DFT (PBEsol) predicts that randomly placed Ge atoms on Si sites in MoSi2 (space group I4/mmm) (3.2 per 100 lattice sites, or 5% of the Si sites) has a typical nearest-neighbor distance d(Ge–Ge) of 5.15 Å, a typical nearest-neighbor distance from Ge to Mo of 2.63 Å, a typical nearest-neighbor distance from Ge to Si of 2.62 Å, a typical nearest-neighbor distance d(Mo–Mo) of 3.18 Å, a typical nearest-neighbor distance from Mo to Si of 2.59 Å and a typical nearest-neighbor distance d(Si–Si) of 2.58 Å. ωB97M-V//ωB97X-D3(BJ) gives gaseous FeF2(CO)⁻ (anion of: carbonyldifluoroiron) (remark: spin-contaminated) a ground-state multiplicity of 4. ωB97M-V/SMD//B3LYP-D4 with 12 explicit outer waters predicts that [Ge(H₃SiO₄)(OH)₃] in water (tetrahedral, singlet, ligand bound by 1 O, protonated at O ×3; ligand, in any protonation state: silicate) has a summed IAO partial charge of the outer waters of 0.24 e. r2SCAN + SOC + Boltzmann transport with a constant relaxation time gives TaCoB₂ (space group #62) (r2SCAN-optimized geometry with lattice parameters b < a < c) (remark: the same calculation in r2SCAN missed its lab check on Hall coefficients for a constant mean free path; a component's sign depends on the scattering that is assumed) a normal Hall coefficient at 295 K (low field along a, negative for n-type conduction) of 2.57 ×10⁻¹⁰ m³/C, an initial slope dρ_H/dB of the ordinary Hall resistivity for B ∥ b at 295 K (negative if electron-like) of 2.99 ×10⁻¹⁰ m³/C, a low-field ordinary Hall coeff. (295 K, B ∥ c, n-type negative) of 0.044 ×10⁻¹⁰ m³/C and an orientationally averaged weak-field ordinary Hall coefficient at 295 K of 1.87 ×10⁻¹⁰ m³/C. HSE06 on r2SCAN geometries predicts that an O atom (bonded to 4 In; 3.78 Å from the defect) at interstitial H (charge +1; as a hydroxyl; nearest metals In at 2.4 Å, In at 2.6 Å, In at 2.7 Å, Zn at 2.7 Å and In at 3.1 Å) in non-crystalline In–Ga–Zn oxide with [In]:[Ga]:[Zn] = 4:1:1 (remark: such values missed their lab check; a learned potential made the glass) has a C_Q (e²qQ/h) of ¹⁷O of -1.43 MHz. ωB97X-D3(BJ) predicts that the first-order saddle point along the gas-phase oxidative-addition pathway from RhCl(CO)₂ + CH₄ to RhH(CH₃)Cl(CO)₂ (singlet PES) has an imaginary frequency magnitude of 785 cm-1 and a q_Hirshfeld (first reactant fragment) of 0.04 e. r2SCAN on r2SCAN+rVV10 geometries gives La in place of Hf paired with a vacancy of O at the 180° domain wall on (010) in polar orthorhombic (Pca21) HfO2 (with the tetragonal pattern reversed and the polar layers in register, which is locally Pbca, charge +1, defect at (0, 0, 0) and (0.25, -0.25, 0.25) of the non-polar parent's cell, 3-fold O site, one defect per 53 Å² of wall) (remark: not checked against measurements; the defect's form is only metastable; uncorrected for its images' field, which can attract the wall) a defect binding energy at the domain wall, where positive values favor binding of 0.068 eV and an abs(E_domain 1 − E_domain 2) of the defect of 0.001 eV. RPBE//PBE0-D3(BJ) gives the gas-phase reaction Al(N(CH3)2)2Cp → Al(CH3NCH2)Cp + HN(CH3)2 (remark: the same calculation in ωB97M-V missed its lab check on main-group barriers) an Eyring activation enthalpy at 298 K (single step) of 186.8 kJ mol⁻¹. r2SCAN-D4//PBE0-D3(BJ) gives the gas-phase reaction GaMe2(OiPr) → GaMe2(OH) + propene (remark: not checked against measurements) an enthalpy of reaction at 298 K of 63.1 kJ mol⁻¹. r2SCAN meta-GGA predicts that the Σ25 (534)[11-2] symmetric tilt grain boundary in fcc Ir has a nearest-neighbour Ir–Ir spacing (minimum) of 2.54 Å. r2SCAN meta-GGA predicts that an O atom (bonded to 4 In; 3.22 Å from the defect) at an O vacancy holding two H (charge +2; as one H on metal and a hydroxyl; the missing O was bonded to 3 In; nearest metals In at 1.8 Å, In at 2.5 Å, In at 2.7 Å, Zn at 3.3 Å and In at 3.5 Å) in non-crystalline In–Ga–Zn oxide with [In]:[Ga]:[Zn] = 3:1:1 (remark: such values missed their lab check; a learned potential made the glass) has a C_Q (e²qQ/h) of ¹⁷O of -2.05 MHz and an asymmetry parameter of the nuclear quadrupole interaction of 0.46. ωB97M-V/C-PCM//B3LYP-D4 predicts that the aqueous cleavage of the Si-N bond of SiH3-NHSiH3 (a cluster model of hydrogen-rich nitride or polysilazane) by F⁻ (3 additional explicit water molecules, 1 M etchant, associative mechanism) (remark: this method missed its lab check) has a Gibbs free energy of the reactant complex relative to the separated reactants at 25 °C of 25.4 kJ mol⁻¹, a Gibbs free energy of the first transition state (Si-F bond formation) relative to the separated reactants at 25 °C of 36.7 kJ mol⁻¹, a Gibbs free energy of the first intermediate (adduct) relative to the separated reactants at 25 °C of 37.5 kJ mol⁻¹, a G(TS2) − G(separated reactants) for H transfer at 25 °C of 61.4 kJ mol⁻¹, a ΔG of the second intermediate vs. separated reactants (adduct, 25 °C) of 52.8 kJ mol⁻¹ and a Gibbs free energy of the product complex relative to the separated reactants at 25 °C of 7.1 kJ mol⁻¹. r2SCAN+rVV10 gives perovskite SrTiO3 with 1 Y for Sr and 1 Al for Ti in 8 formula units (one quasi-random cell, stress-free, space group P1, pseudocubic axes a ≤ b ≤ c) (remark: not checked against measurements; omits the quantum motion that keeps real SrTiO3 non-polar; includes local shifts around the defects) a polar displacement parallel to a averaged over titanium sites of 0.013 Å, a mean polar off-centring of titanium along the b axis of 0.032 Å and a mean Ti polar displacement along the c axis of 0.046 Å. HSE06 ΔSCF on r2SCAN geometries predicts that an In vacancy paired with a Ga-on-Zn antisite defect in InGaZnO₄ (space group #10) (Ga and Zn ordered in rows, charge -2, on the In site with 6 O at 2.15 to 2.21 Å, atom: Ga with 5 O at 1.82 to 2.35 Å, part of the defect) (remark: such values missed their lab check, which had only other elements) has a Ga 2p core-electron binding energy shift (ΔCEBE) relative to the pristine lattice of -0.29 eV. r2SCAN+rVV10//rev-vdW-DF2 gives CH₃C(CH₂)NC(CH₃)NC(CH₂)CH₃* → CH₃C(CH₂)NC(CH₃)NCCH₃* + CH₂* on Ni-terminated δ-Ni₂Si(100) (b < a < c) (remark: the same calculation in rev-vdW-DF2 missed its lab check) an energy barrier for the surface reaction from the adsorbed initial state of 1.64 eV. ωB97M-V//r2SCAN+rVV10 gives the reaction O-H* + MoO2Br2 → O-MoO2Br* + HBr on amorphous Ta₂O₅ surface with an OH density of 4.7 nm⁻² (surface cell area 1.27 nm²) (remark: not checked against measurements; one patch of a glass that a learned potential made; the product isn't quite the equation's; the slab has a lower form) an energy change of reaction from isolated reactants to adsorbed products of -1.18 eV and an overall reaction energy, separated reactants to separated products of -0.91 eV. r2SCAN meta-GGA gives Pt on Rh's site at the intrinsic stacking fault on (111) in Rh (space group Fm-3m) (remark: this method missed its lab check) a Δγ per 1% of sites (dilute random solution estimate) of 2.9 mJ/m². optB88-vdW//rev-vdW-DF2 predicts that the surface reaction Ti(CH₃)Cl₃_ads → Ti(CH₂)Cl₃_ads + H_ads on TiN(100), N/Ti termination (remark: the same calculation in rev-vdW-DF2 missed its lab check) has an energy barrier for the surface reaction from the adsorbed initial state of 1.44 eV and an apparent activation energy relative to the gas-phase reactant of -2.15 eV. r2SCAN+rVV10 gives the reaction [C5H9O2]* + Ru(tmm)(CO)3 → [C5H9O2]Ru(tmm)(CO)2* + CO (Ru(tmm)(CO)3 = tricarbonyl(trimethylenemethane)ruthenium) at a full inhibitor layer of pivalic acid (bound by tBuCOOH + OH* → C5H9O2* + H2O; 2.8 per nm²) on amorphous SiO₂ surface with an OH density of 4.1 nm⁻² (surface cell area 1.45 nm²) (remark: an unconfirmed saddle; one patch of a glass that a learned potential made; the slab has a lower form) a Bader charge on the reacting O atom in the transition state of -1.24 e, a Bader charge on the reacting Ru atom in the transition state of 0.88 e and a Bader charge on the reacting C atom in the transition state of 1.15 e. ωB97X-D3(BJ) gives gaseous TiCl3(OAc)⁻ (doublet, anion of: (acetato)trichlorotitanium) a net Hirshfeld charge on the Ti atom of 0.32 e, a least positive Hirshfeld partial charge among the chlorine atoms of -0.34 e, a max. Hirshfeld charge on one Cl atom of -0.33 e, a Hirshfeld charge on the acetato ligand of -0.32 e, a net Hirshfeld spin population at the Ti site of 0.90 and a lowest integrated spin density on a single Cl atom (Hirshfeld partitioning) of 0.02. HSE06 hybrid DFT gives a Ge dopant on an As site in zinc-blende GaAs (remark: not checked against measurements) a highest thermodynamically stable charge state of 0.00 e and a lowest stable charge state q of -1 e. PBEsol on HSE06 geometries predicts that N at an interstitial site paired with N at an interstitial site in monoclinic HfO₂ (charge +1, spin 1/2, about C1 symmetry, nucleus: O with 3 Hf at 2.04 to 2.12 Å, 2.53 Å from the atom with the most spin) (remark: this charge is never the stable one; the sign means little, as η is near 1) has a ¹⁷O quadrupole coupling constant of -0.70 MHz. LDA on r2SCAN+rVV10 geometries predicts that a free-standing (010) film of 6 cation layers cut from monoclinic (P21/c) ZrO2 (at -1.5% biaxial strain, bare) (remark: not checked against measurements) has a surface energy (mean of both faces, relative to the equally strained crystal) of 1.55 J/m2, an energy relative to the unstrained bulk monoclinic (P21/c) phase of 414.6 meV per cation, an energy of the corresponding bulk at the same strain with respect to unstrained monoclinic (P21/c) bulk of -3.7 meV per cation and a magnitude of the vacuum-level step across the film of 0.00 eV. CCSD(T)//ωB97X-D3(BJ) predicts that the gas-phase ion-pair formation e⁻ + BMe2(OAc) → BMe2⁺ + OAc⁻ + e⁻ (remark: not checked against measurements) has a thermochemical threshold at 0 K of 8.60 eV.